DFT results

At the hybrid DFT (HSE06) level, orthorhombic ordered LaGe0.5Si0.5 [Pmc21] shows an energy of formation of -0.88 eV per atom. According to hybrid DFT (HSE06), cubic IrRuNb6 [Pm-3] (remark: doubtful: it includes the strain energy of another functional's geometry) has an energy of formation of -0.46 eV per atom.